compound & system & functional & remark & result \\
\hline
an O vacancy near the interface of amorphous HfO2 on amorphous Al2O3 & 5.0 Å into the amorphous Al2O3 from interface 1, at a site bonded to 3 Al & r²SCAN & one site in one model; a metastable level in HSE06; includes a wider rearrangement of the stack; not converged with the cell's size; an unsure charge correction; the same calculation in HSE06 missed its lab check & E(+1/0) − E$_{V}$, with E$_{V}$ of amorphous HfO$_{2}$ 2.49 eV \\
an O vacancy with added H and F near the interface of amorphous HfO2 on amorphous SiO2 & 1.2 Å into the amorphous HfO2 from interface 1 & r²SCAN & one site in one model; a metastable level in HSE06; the same calculation in HSE06 missed its lab check & E(+2/+1) − E$_{V}$, with E$_{V}$ of amorphous HfO$_{2}$ 3.75 eV; E(+1/0) − E$_{V}$, with E$_{V}$ of amorphous HfO$_{2}$ 1.15 eV \\